DFT results

Within PBEsol+DMFT, a neutral Mo vacancy in Mo3S3Br (R-3) (28-atom cell) is found to have a highest long-lived on-site d-electron moment in the paramagnetic (PM) phase of 0.206 μ_B and a largest instantaneous d-electron local moment of 1.758 μ_B.

A neutral O interstitial in TlMnAlF6 (P312) (27-atom cell) was studied in PBEsol+DMFT, where its highest long-lived on-site d-electron moment in the paramagnetic (PM) phase equals 4.915 μ_B and its largest instantaneous d-electron local moment equals 4.923 μ_B.

The (0001) surface of Sc2Pd2Sn (R-3m) (4.9 Å film) was studied in PBEsol+DMFT, where its highest long-lived on-site d-electron moment in the paramagnetic (PM) phase equals 0.000 μ_B, its largest instantaneous d-electron local moment equals 0.730 μ_B and its QP mass enhancement equals 1.003.

Sn4Ni3Pt2 (P3m1) was studied in PBEsol+DMFT, where its highest long-lived on-site d-electron moment in the paramagnetic (PM) phase equals 0.063 μ_B and its largest instantaneous d-electron local moment equals 0.983 μ_B.

The (001) facet of AuNi (P4/nmm) (film 13.9 angstroms in thickness) was studied in PBEsol+DMFT, where its highest long-lived on-site d-electron moment in the paramagnetic (PM) phase equals 0.414 μ_B, its largest instantaneous d-electron local moment equals 1.024 μ_B and its QP mass enhancement equals 2.627.

Within PBEsol+DMFT, AlCo2SiGe (Cm) is found to have a highest long-lived on-site d-electron moment in the paramagnetic (PM) phase of 0.070 μ_B, a largest instantaneous d-electron local moment of 1.303 μ_B and a QP mass enhancement of 1.212.

xifengite (Fe5Si3) was studied in PBEsol+DMFT, where its highest long-lived on-site d-electron moment in the paramagnetic (PM) phase equals 1.053 μ_B and its largest instantaneous d-electron local moment equals 1.988 μ_B.

The (100) facet of FeBaP (P4/nmm) (film 9.5 angstroms in thickness) was studied in PBEsol+DMFT, where its highest long-lived on-site d-electron moment in the paramagnetic (PM) phase equals 0.809 μ_B, its largest instantaneous d-electron local moment equals 1.806 μ_B and its QP mass enhancement equals 1.563.

Sb_Te (site 5 of 6) in Mo3WS2Te6 (P3m1) (1/18 substitution) was studied in PBEsol+DMFT, where its highest long-lived on-site d-electron moment in the paramagnetic (PM) phase equals 0.088 μ_B and its largest instantaneous d-electron local moment equals 1.778 μ_B.

Al2Ti (I41/amd) was studied in PBEsol+DMFT, where its highest long-lived on-site d-electron moment in the paramagnetic (PM) phase equals 0.110 μ_B and its largest instantaneous d-electron local moment equals 1.651 μ_B.

Within PBEsol+DMFT, Ga10FeLa2 (Fmmm) (remark: not the ground state) is found to have a highest long-lived on-site d-electron moment in the paramagnetic (PM) phase of 1.041 μ_B and a largest instantaneous d-electron local moment of 1.869 μ_B.

Within PBEsol+DMFT, CuCo4Zr (F-43m) is found to have a highest long-lived on-site d-electron moment in the paramagnetic (PM) phase of 0.564 μ_B and a largest instantaneous d-electron local moment of 1.525 μ_B.

Within PBEsol+DMFT, Ti2Zr2C3 (C2/m) is found to have a highest long-lived on-site d-electron moment in the paramagnetic (PM) phase of 0.099 μ_B, a largest instantaneous d-electron local moment of 1.514 μ_B and a QP mass enhancement of 1.071.

Co2Ni3Cu (P-3m1) was studied in PBEsol+DMFT, where its highest long-lived on-site d-electron moment in the paramagnetic (PM) phase equals 1.039 μ_B, its largest instantaneous d-electron local moment equals 1.668 μ_B and its QP mass enhancement equals 2.512.

Within PBEsol+DMFT, V_Co^0 in Ga2Co2Sr (I4/mmm) (25 atoms per supercell) is found to have a highest long-lived on-site d-electron moment in the paramagnetic (PM) phase of 0.227 μ_B and a largest instantaneous d-electron local moment of 1.409 μ_B.

Within PBEsol+DMFT, a slab model of the (100) surface of CoCdOS (roughly 11 angstroms thick, using the ordered phase's crystallographic axes) is found to have a highest long-lived on-site d-electron moment in the paramagnetic (PM) phase of 2.632 μ_B and a largest instantaneous d-electron local moment of 2.700 μ_B.

Within PBEsol+DMFT, TiNbCo4Al2 (P4/mmm) is found to have a highest long-lived on-site d-electron moment in the paramagnetic (PM) phase of 0.455 μ_B, a largest instantaneous d-electron local moment of 1.704 μ_B and a QP mass enhancement of 1.843.

Within PBEsol+DMFT, Cr2Ti3C2N3 (R-3m) is found to have a highest long-lived on-site d-electron moment in the paramagnetic (PM) phase of 1.983 μ_B and a largest instantaneous d-electron local moment of 2.574 μ_B.

FeMgLiO3 (C2) was studied in PBEsol+DMFT, where its highest long-lived on-site d-electron moment in the paramagnetic (PM) phase equals 4.703 μ_B and its largest instantaneous d-electron local moment equals 4.730 μ_B.

Within PBEsol+DMFT, the (11-20) surface of CoCuIn3 (P3m1) (4.4 Å film) is found to have a highest long-lived on-site d-electron moment in the paramagnetic (PM) phase of 0.610 μ_B, a largest instantaneous d-electron local moment of 1.478 μ_B and a QP mass enhancement of 1.657.

Within PBEsol+DMFT, Co_Bi in tetragonal zircon VBiO4 (25% Co substitution) is found to have a highest long-lived on-site d-electron moment in the paramagnetic (PM) phase of 3.699 μ_B and a largest instantaneous d-electron local moment of 3.739 μ_B.

VZrSe4 (P2/m) was studied in PBEsol+DMFT, where its highest long-lived on-site d-electron moment in the paramagnetic (PM) phase equals 1.105 μ_B and its largest instantaneous d-electron local moment equals 2.032 μ_B.

Substitutional vanadium on the iron site (site 2 of 2) in orthorhombic FeSi2 (1/16 substitution) was studied in PBEsol+DMFT, where its highest long-lived on-site d-electron moment in the paramagnetic (PM) phase equals 0.339 μ_B and its largest instantaneous d-electron local moment equals 1.737 μ_B.

Substitutional vanadium on the scandium site (14-fold site) in Sc4O (C2/c) (1/24 substitution) was studied in PBEsol+DMFT, where its highest long-lived on-site d-electron moment in the paramagnetic (PM) phase equals 1.466 μ_B and its largest instantaneous d-electron local moment equals 2.437 μ_B.